At the HSE06 on r2SCAN geometries level, an O atom (bonded to 3 In and 1 Zn; 3.51 Å from the defect) at an O vacancy holding two H (charge 0; as two H on metals; the missing O was bonded to 1 In and 2 Ga; nearest metals Ga at 2.0 Å, Ga at 2.0 Å, In at 2.4 Å, Zn at 2.9 Å and Zn at 3.0 Å) in amorphous InGaZnO4 (remark: such values missed their lab check; a learned potential made the glass) shows an electric quadrupole coupling constant C_Q of the O-17 nucleus of -3.17 MHz.